Simulation summary

Q: What does WC give for VFeO3 [R3]?
A: The density of states within about 0.2 eV of the Fermi level is 0.850 states/eV per atom, the spin polarisation near the Fermi level is 12.60 % and the largest spin moment on one atom is 3.355 μB.

Q: What does rev-vdW-DF2 give for CuGaSe2 (copper gallium selenide) [P3m1]?
A: The density of states within about 0.2 eV of the Fermi level is 0.206 states/eV per atom and the mean Fermi velocity is 2.492 10⁵ m/s.